## a Σ7(123) grain boundary in Mo with C in hole 3
PET-MAD (a learned potential) results
segregation energy per defect: -1.37 eV
grain boundary expansion: 0.397 Å